{"formula": "diamond cubic silicon", "case": "complex of a F interstitial defect and Bi at a substitutional site (F_i–Bi_Si), μ_tot(q = +2) = 0 μB, μ_tot(q = +1) = 1 μB", "xc": "HISS", "remark": "one charge is never the lowest (negative U); the pair isn't bound at some charges; such values missed their lab check", "reorganisation energy λ for q = +2, starting at the q = +1 equilibrium geometry [eV]": 0.23, "HR factor, q = +2, starting at the q = +1 geometry": 8.8, "accepting-mode phonon energy ħΩ for charge state +2, along the +2/+1 configuration coordinate [meV]": 26, "accepting-mode phonon energy ħΩ for charge state +1, along the +2/+1 configuration coordinate [meV]": 15, "FWHM at 0 K of the luminescence from hole capture by a centre of charge +1 [eV]": 0.20}
{"formula": "O-vacancy defect in an a-Sn-Zn-O film composition of Sn:Zn = 1:1 (atomic)", "case": "site-averaged", "xc": "HSE06 (relaxed in HSE06)", "remark": "a learned potential made the glass; probably too shallow; leaves out levels buried in the valence band, so may be too shallow; some of its traps are shallow in r2SCAN, and may ionise in a larger cell", "occupied Kohn–Sham defect level relative to the CBM, q = 0 [eV]": -1.38}
{"formula": "β-Si3N4(0001) with 6.0 NH2 and 6.0 NH per nm²", "case": "reaction N-Zr(NH2)2(NMe2)* + NH3 → N-Zr(NH2)3* + HNMe2 (co-reactant's ligand exchange; following N-H* + Zr(NMe2)4 → N-Zr(NMe2)3* + HNMe2 and then N-Zr(NMe2)3* + NH3 → N-Zr(NH2)(NMe2)2* + HNMe2 and then N-Zr(NH2)(NMe2)2* + NH3 → N-Zr(NH2)2(NMe2)* + HNMe2; the grafted Zr is bonded to one N, one NH and one NH2 of the surface), 1.50 nm² cell", "xc": "HSE06-D3(BJ)//r2SCAN+rVV10", "computed thin-slab band gap including surface states before the reaction [eV]": 4.13, "position of the slab's highest filled level on the vacuum scale prior to the reaction step [eV]": -5.21, "slab LUMO energy relative to vacuum before the reaction step [eV]": -1.07, "computed HOMO–LUMO gap of the thin slab at the TS (including surface states) [eV]": 4.19, "computed HOMO–LUMO gap of the thin slab after reaction (including surface states, any gaseous by-product removed) [eV]": 4.38, "E_HOMO − E_vac of the slab after the reaction step with any gaseous product removed [eV]": -5.38}
{"formula": "gaseous Ta(tBu)Cl4", "case": "name: (tert-butyl)tetrachlorotantalum", "xc": "G0W0@ωB97X-D3(BJ)//ωB97X-D3(BJ)", "remark": "not checked against measurements", "binding energy of the occupied level numbered 1 from the HOMO, degenerate sets counted once [eV]": 10.3, "binding energy of the occupied level numbered 2 from the HOMO, degenerate sets counted once [eV]": 10.8, "binding energy of the occupied level numbered 3 from the HOMO, degenerate sets counted once [eV]": 11.4, "binding energy of the occupied level numbered 4 from the HOMO, degenerate sets counted once [eV]": 12.1, "binding energy of the occupied level numbered 5 from the HOMO, degenerate sets counted once [eV]": 12.5, "binding energy of the occupied level numbered 6 from the HOMO, degenerate sets counted once [eV]": 12.6}
{"formula": "hexagonal gallium nitride", "case": "complex of a N vacancy and a Be substitutional on Ga (V_N–Be_Ga), charge +2, Cs symmetry, local vibrational mode: the 3rd highest of 5, in a phonon gap", "xc": "DFT-r2SCAN", "KE(defect Be)/KE(mode)": 0.47, "proportion of the vibrational mode's kinetic energy carried by an N neighbour 1.69 Å away from the Be of the defect (greater share of 2 such neighbours)": 0.13, "proportion of the vibrational mode's kinetic energy carried by an N neighbour 1.69 Å away from the Be of the defect (lesser share of 2 such neighbours)": 0.12, "fraction of the mode's kinetic energy on one N atom 1.71 Å from the defect Be atom": 0.07, "tilt of the defect Be atom's oscillation direction away from the c-axis [deg]": 70}
{"formula": "Te-doped diamond (Fd-3m) with [Te] = 2.8×10²¹ cm⁻³ (1.56 at.% on C sites)", "case": "neutral dopants in a periodic supercell, lattice constants fixed at the undoped r2SCAN values, 3m site symmetry, without SOC", "xc": "TASK on r2SCAN geometries", "remark": "not checked against measurements; another form is close in energy, and other methods may prefer it; the conduction band edge is ill-defined", "energy shift on doping of the lowest component of the split conduction band minimum [eV]": -0.881, "unfolded spectral weight of the lowest component of the split conduction band minimum [%]": 31, "ΔE of the second-lowest split CBM level (doped minus undoped) [eV]": -0.158, "spectral weight of the second-lowest CBM-derived level [%]": 47, "doping-induced conduction band edge shift ΔEc for the third split level from the bottom [eV]": 0.250, "spectral weight of the third-lowest level into which the conduction band edge splits [%]": 14}
{"formula": "Ni(CO)4* on Al/Ni-terminated NiAl(110) precovered with 6.4 CO/nm²", "case": "surface cell area 0.94 nm²", "xc": "rev-vdW-DF2", "remark": "this method missed its lab check on clean surfaces; an adsorbed state may be short-lived; it binds differently on the clean surface", "adsorption energy relative to that on the clean surface (positive = destabilized) [eV]": 1.40}
{"formula": "shorted MIM capacitor with a wurtzite Al0.67Sc0.33N(0001) dielectric and Mo(110) electrodes", "case": "8 cation planes thick, ordered alloy with zigzag chains of the rarer cation, bcc Mo strained to fit the film, abrupt single-domain model, with 1/3 N removed for each outermost cation at its top interface, at the top electrode", "xc": "PBEsol on r2SCAN+rVV10 geometries", "remark": "the same calculation in r2SCAN+rVV10 missed its lab check; includes any change in the interface's bonding", "ferroelectric modulation of the electron barrier height (polarisation away from minus towards the electrode) [eV]": -0.17}
{"formula": "pristine (0001) facet of Co", "case": "ordered monolayer of the carboxylic acid C7HF5O2 (R-COOH → RCOO* + ½ H2, R = pentafluorophenyl), surface density 3.17 molecules per nm², 2 in each cell", "xc": "rev-vdW-DF2", "remark": "not checked against measurements", "monolayer formation energy per molecule from the uncoated substrate and the vapor (negative values favorable) [eV]": -1.45, "reaction energy per unit area relative to the uncoated surface and gas-phase molecules (negative = favorable) [eV/nm²]": -4.6, "substrate work function before coating [eV]": 5.23}
{"formula": "pristine (110) facet of Ta", "case": "ordered monolayer of the carboxylic acid C13H23F3O2 (R-COOH → RCOO* + ½ H2, R = 12,12,12-trifluorododecyl), surface density 4.35 molecules per nm², 1 in each cell", "xc": "optB88-vdW on rev-vdW-DF2 geometries", "remark": "not checked against measurements; noisy by about 0.05 eV", "substrate work function before coating [eV]": 4.99}
{"formula": "amorphous Ga-Zn oxide (Ga:Zn = 1:1)", "case": "Ga atom (bonded to 4 O; 3.89 Å from the defect) at interstitial H (charge +1; as a hydroxyl; nearest metals Ga at 2.4 Å, Zn at 2.5 Å, Ga at 2.6 Å, Zn at 3.1 Å and Zn at 3.1 Å)", "xc": "HSE06 on r2SCAN geometries", "remark": "such values missed their lab check; a learned potential made the glass; includes a lasting rearrangement of the glass", "C_Q(⁷¹Ga) [MHz]": -10.4}
{"formula": "Si3Ge:In (P-4m2, [In] = 3.8×10²⁰ cm⁻³, 3.12% of Ge sites)", "case": "ordered alloy supercell, periodic charge-neutral doping, pristine r2SCAN lattice constants, SOC not included", "xc": "DFT-r2SCAN", "remark": "not checked against measurements", "separation above the conduction band edge of the valley at 0.33 of the way from Γ to Z, undoped host [eV]": 0.189, "change on doping in the energy of the conduction valley at 0.33 of the way from Γ to Z relative to the band edge [eV]": 0.000}
{"formula": "[Zn(C4H13N3)(H2O)3]2+ cation in aqueous media", "case": "octahedral, singlet, ligand bound by 3 amine N; ligand, in any protonation state: diethylenetriamine", "xc": "B3LYP-D4/C-PCM with no outer waters", "bond length r(O-H) at the H bearing the most positive charge [Å]": 0.971, "ZPE [kJ/mol]": 691.2, "number of atoms coordinated to Zn": 6}
{"formula": "Ru self-diffusion along the coincidence interface of Ru(0001) with Ti-terminated TiN(111)", "case": "commensurate 16:13 interface supercell, rotated 13.9°, TiN strained 0.3%/0.3%", "xc": "RPBE", "remark": "the same calculation in r2SCAN missed its lab check; an idealized interface", "Q ∥ [2-1-10] (incl. any defect formation) [eV]": 3.70, "Q ∥ [01-10] (incl. any defect formation) [eV]": 3.70, "minimum activation energy over directions, referenced to bulk diffusion [eV]": -1.20}
{"formula": "rock-salt magnesium oxide", "case": "complex of a H interstitial defect and a Ga substitutional on Mg (H_i–Ga_Mg), charge -1, spin 1/2, about C3v symmetry, nucleus: O with 5 Mg at 1.94 to 2.24 Å and 1 H at 2.08 Å, 2.29 Å from the atom with the most spin, mean of 3 alike", "xc": "PBEsol on HSE06 geometries", "remark": "this charge is never the stable one", "isotropic hyperfine parameter a for ¹⁷O [MHz]": -9.79, "anisotropic ¹⁷O hyperfine coupling constant b (A∥ = a + 2b) [MHz]": -4.68, "eQV_zz/h at the ¹⁷O nucleus [MHz]": 1.95, "atomic spin population (Voronoi partitioning) [electrons]": 0.029}
{"formula": "(Zn, Zr)-codoped w-AlN with Zn on 8.33% and Zr on 8.33% of cation sites", "case": "Al40Zn4Zr4N48 SQS (one configuration), (0001) film strained biaxially by 0%, homogeneous +P to -P or reverse switching through the layered hexagonal structure", "xc": "DFT (LDA)", "remark": "the same calculation in r2SCAN+rVV10 missed its lab check; real films switch at far lower fields", "theoretical intrinsic coercivity from the steepest slope of the polarization-reversal path, forward [MV/cm]": 29.1, "intrinsic Ec from the steepest slope of the path (backward) [MV/cm]": 29.4}